Simulation summary

Compound & Symmetry & System & Functional & Ionization potential (IP) [eV] \\
\hline
Cd3S2Te2Zn(11-20) surface & P3m1, no. 156 & 10.7 Å thick film & r2SCAN & 5.67 \\
MgO4S(110) surface & I41/amd, no. 141 & 11.6 Å thick film & HSE06 & 9.25 \\
HfZrSe3Te & C2/m & sheet, 1 layer & LDA & 5.44 \\
TlCu3Se2 & - & (100) film, about 14 Å thick, with S for the outermost Se & optPBE-vdW & 4.11 \\